Simulation summary

We ran DFT-r2SCAN on KGaO2 (Pna21) and found that its mass per unit volume is 3.82 g/cm^3, its energy relative to competing phases is 10 meV/atom and its cohesive energy (E_coh) is 4.38 eV/atom. Experiment gives KGaO2 (Pbca) a density of 3.78 g/cm³.